First-principles data

r2SCAN run on MgZnSn4O10 in Amm2, -2% biaxial strain in the (001) plane finished: unit cell dimension a = 10.05 angstrom, cell length b = 3.866 angstrom, unit-cell parameter c = 10.51 angstrom, D_calc = 5.896 g cm⁻³, mean nearest-neighbour (NN) spacing = 2.003 angstrom, shortest Zn nearest-neighbour distance = 1.954 angstrom
PBEsol run on Pt2GeSi in Pmn21 finished: mean atomic volume = 15.5 Å³ per atom
r2SCAN run on ZnSiO3 in C2/m, +1% uniaxial strain along [010] finished: E(ε) − E(0) = 0.922 meV atom⁻¹, σ_uniaxial (tensile > 0) = 3.103 GPa
PBEsol run on LiC in Immm, +2.4% biaxial strain in the (001) plane finished: E(ε) − E(0) = 4.611 meV atom⁻¹, direction-averaged in-plane stress σip (positive for tension) = 2.833 GPa
PBE run on ordered Mg₀.₅Zn₀.₅O in P3m1 finished: total energy with respect to the Cm structure = -0.47 meV atom⁻¹
LDA run on Fe₂In₂CSe in P4mm finished: near-Fermi-level density of states (DOS, window half-width ≈ 0.2 eV) = 0.524 states/eV per atom
MACE-MPA-0+D3(BJ) (machine-learned potential) run on Al₂GaB₂As₅ in Imm2 finished: K0 = 91 GPa
TPSS run on filled skutterudite Fe₄LaSb₁₂, +2.25% biaxial strain in the (111) plane finished: net magnetization = 0.06 μ_B/atom
PBEsol run on Ba2FeTaO6 in Fm-3m finished: D_calc = 7.666 g cm⁻³, mean nearest-neighbour (NN) spacing = 2.169 angstrom, unit cell dimension a = 8.074 angstrom, Fe-site bond length averaged over the 6 nearest neighbours = 2.046 angstrom
PBE run on TaNbS₅ (tantalum niobium sulfide) in Cm finished: calculated Eg (direct) = 0.828 eV
PBEsol run on Al4O5 in Cmcm, at 10 GPa finished: distance from Al to its farthest first-shell neighbor = 1.924 angstrom, (V − V0)/V0 = -6.570 %
PBEsol run on Cu-Al compound Cu₃Al in Pmmn, -3% biaxial strain in the (001) plane, other dimensions held finished: near-Fermi-level density of states (DOS, window half-width ≈ 0.2 eV) = 0.292 states/eV per atom, E(ε) − E(0) = 26.31 meV atom⁻¹, direction-averaged in-plane stress σip (positive for tension) = -12.27 GPa
LDA run on ordered NiP₀.₅As₀.₅ in P6̄m2, +3% biaxial strain in the (0001) plane finished: minimum optical phonon frequency ω_min at the Γ point (imaginary modes negative) = 84.26 1/cm
WC run on 2H-MnBaO₃ in P6₃/mmc, spins ferromagnetic finished: net magnetization = 0.60 μ_B/atom
PBE+D3(BJ) run on TiPtS₄ (titanium platinum sulfide) in P2/m (remark: doubtful: the gap is so narrow that the bands may be inverted) finished: average electron effective mass = 0.38 m_0
LDA run on Ge₄OS₃ in Pm, -1.6% uniaxial strain along [010] finished: mean atomic volume = 18.0 Å³ per atom